With r²SCAN, we obtain for rubidium barium phosphate [Pnma, no. 62] a Rb-projected mean phonon frequency of 98 1/cm, a Ba-projected mean phonon frequency of 100 1/cm, a P-projected mean phonon frequency of 631 1/cm and an O-projected mean phonon frequency of 461 1/cm. With r²SCAN, we obtain for sodium tetratellurite [P-1, no. 2] a maximum polar-mode LO frequency ω_LO of 819 1/cm. Calculations on AgBiF4 [P4/mmm] with r²SCAN yield an ω_max of 422 1/cm, a phonon band centre of 181 1/cm, a Debye temperature Θ_D based on the mean phonon frequency ⟨ω⟩ of 348 K, a maximum phonon gap width Δω_max of 0 1/cm, a ZPVE of 33.7 meV/atom and a heat capacity per unit mass at constant volume and 298 K of 0.352 J/g·K. Calculations on rock-salt silver bromide [Fm-3m, no. 225] with r2SCAN + spin-orbit coupling (remark: The undoped crystal's own electrons and holes change the coefficient by 10 μV/K or more up to 10¹⁸ per cm³ at 900 K, and the second set's often at heavier doping and lower temperature too. Those values hang on the gap, and on giving electrons and holes the same relaxation time. r2SCAN usually makes a gap too narrow. HSE06 gives these bands a gap of 1.92 eV) yield a thermopower of the undoped material at 900 K assuming DOS-proportional scattering of -654 μV/K. Calculations on CdC2H3PO3·H2O [Pmn21] with r2SCAN and r2SCAN+rVV10 yield a maximum polar-mode LO frequency ω_LO of 3541 1/cm. Calculations on ZrSiTe [P4/nmm] with r2SCAN+rVV10 yield a relative change in cell parameter a (%) for a relative volume change of 1% of 0.03 and a percentage change in lattice constant c for a volume change of 1% of 0.95. Calculations on L12 FePd3 with r²SCAN yield an average linear coefficient of thermal expansion (CTE) at 100 K of 9.5 10⁻⁶/K, an average linear coefficient of thermal expansion (CTE) at 200 K of 12.4 10⁻⁶/K, an average linear coefficient of thermal expansion (CTE) at 300 K of 13.1 10⁻⁶/K, an average linear coefficient of thermal expansion (CTE) at 400 K of 13.4 10⁻⁶/K, an average linear coefficient of thermal expansion (CTE) at 500 K of 13.5 10⁻⁶/K and an average linear coefficient of thermal expansion (CTE) at 700 K of 13.6 10⁻⁶/K. Calculations on Sn2Te5 [C2/m] with r2SCAN+rVV10 yield a Sn-projected mean phonon frequency of 96 1/cm and a Te-projected mean phonon frequency of 87 1/cm. With r²SCAN, we obtain for La2O5Pd2 [P4_2/m, no. 84] (absolute temperature 600 K) a force from third-order IFCs as % of that from second-order IFCs at classical thermal displacements of 23, a four-phonon percentage of the total scattering rate of heat-carrying phonons of 7 and an off-diagonal contribution to lattice thermal conductivity in percent of 10. Calculations on MgCd4Te5 [I-4m2] with r2SCAN+rVV10 and r2SCAN yield an elastic constant C11 of 63.7 GPa, an elastic constant C12 of 25.3 GPa, an elastic constant C13 of 36.3 GPa, an elastic constant C33 of 51.7 GPa, an elastic constant C44 of 19.1 GPa and an elastic constant C66 of 8.0 GPa. Calculations on Ga2Te3 [Cc] with r2SCAN and r2SCAN+rVV10 yield a maximum polar-mode LO frequency ω_LO of 242 1/cm. Calculations on Ga4MgMnSe8 [P-4, no. 81] with r2SCAN+rVV10 yield an rms displacement of Mg along c at 298 K of 0.130 Å, an rms displacement of Mg perpendicular to c at 298 K of 0.114 Å, an rms displacement of Mn along c at 298 K of 0.130 Å, an rms displacement of Mn perpendicular to c at 298 K of 0.114 Å, an rms displacement of Ga along c at 298 K of 0.105 Å and an rms displacement of Ga perpendicular to c at 298 K of 0.109 Å. With PBEsol on HSE06 bands + spin-orbit coupling, we obtain for mobile holes (h⁺) in chalcopyrite zinc silicon phosphide [I-42d, no. 122] (remark: The power factor isn't converged with the carriers' mesh of wavevectors) a transport effective mass along the a axis at 300 K of 0.54 mₑ and a c-axis conductivity mass at 300 K of 0.44 mₑ. Calculations on Al2Se2Te [I4_1md, no. 109] with r2SCAN and r2SCAN+rVV10 (remark: signs depend on the cell's orientation) yield an electro-optical coefficient r33 of -0.78 pm/V, an electro-optical coefficient r51 of -0.53 pm/V and an electro-optical coefficient r13 of -0.20 pm/V. Calculations on trigonal GST124 with r2SCAN+rVV10 yield a Ge-projected mean phonon frequency of 91 1/cm, a Sb-projected mean phonon frequency of 89 1/cm and a Te-projected mean phonon frequency of 91 1/cm. With r²SCAN, we obtain for BeSe2Zn [I-42d, no. 122] (remark: without LO-TO splitting) a maximum zone-center phonon frequency (no LO-TO splitting) of 512 1/cm. With HSE06 + spin-orbit coupling, we obtain for Ba4OP2 [Cmce, no. 64] an intrinsic carrier concentration n_i at T = 900 K of 6.7e+15 cm⁻³. Calculations on ordered Mg0.5Cd0.5S [I-42d, no. 122] with r²SCAN yield a vibrational contribution to the free energy at 50 K of 39 meV/atom, a vibrational contribution to the free energy at 100 K of 35 meV/atom, a vibrational contribution to the free energy at 200 K of 18 meV/atom, a vibrational contribution to the free energy at 298 K of -9 meV/atom, a vibrational contribution to the free energy at 600 K of -133 meV/atom and a vibrational contribution to the free energy at 1000 K of -357 meV/atom. With r2SCAN+rVV10, we obtain for Hg2SiTe4 [I-4, no. 82] an rms vibrational amplitude of mercury along a single axis at T = 0 K of 0.045 Å, an rms vibrational amplitude of silicon along a single axis at T = 0 K of 0.052 Å and an rms vibrational amplitude of tellurium along a single axis at T = 0 K of 0.041 Å. With HSE06 + spin-orbit coupling, we obtain for mobile holes (h⁺) in GeO6Ti2 [P4_2/mnm, no. 136] a highest power factor normalised by the relaxation time at 300 K of 5.6 ×10¹⁰ W/(m K² s), a highest power factor normalised by the relaxation time at 600 K of 15 ×10¹⁰ W/(m K² s) and a highest power factor normalised by the relaxation time at 900 K of 26 ×10¹⁰ W/(m K² s). With r2SCAN and r2SCAN+rVV10, we obtain for NH4NaPO3F·H2O [Pc, no. 7] (remark: signs depend on the cell's orientation) an electro-optical coefficient r42 of -1.21 pm/V, an electro-optical coefficient r33 of 1.13 pm/V, an electro-optical coefficient r23 of -1.12 pm/V, an electro-optical coefficient r11 of -0.92 pm/V, an electro-optical coefficient r31 of -0.74 pm/V and an electro-optical coefficient r21 of 0.49 pm/V. With r2SCAN+rVV10, we obtain for h-BN [P63/mmc] an ω_max of 1620 1/cm, a maximum ω_LO(Γ) of 1620 1/cm, a phonon band centre of 842 1/cm, a Debye temperature Θ_D based on the mean phonon frequency ⟨ω⟩ of 1615 K, a maximum phonon gap width Δω_max of 19 1/cm and a ZPVE of 156.5 meV/atom. As measured, it has a Debye temperature of 598 K (hexagonal (h-BN)). As measured, BN (cubic, F-43m) has a zone-centre LO phonon of 1305 cm⁻¹ (polycrystal, Raman scattering). Calculations on AsCuTe3 [Cmc2_1, no. 36] with r2SCAN+rVV10 (remark: without LO-TO splitting) yield a maximum zone-center phonon frequency (no LO-TO splitting) of 190 1/cm. With r²SCAN, we obtain for AsCuSr [P6_3/mmc, no. 194] a vibrational contribution to the free energy at 50 K of 24 meV/atom, a vibrational contribution to the free energy at 100 K of 20 meV/atom, a vibrational contribution to the free energy at 200 K of -3 meV/atom, a vibrational contribution to the free energy at 298 K of -37 meV/atom, a vibrational contribution to the free energy at 600 K of -185 meV/atom and a vibrational contribution to the free energy at 1000 K of -441 meV/atom.